According to PBE+D3(BJ), ZnSiN2 (No. 160) (remark: doubtful) has a total (electronic + ionic) dielectric constant of 10.8.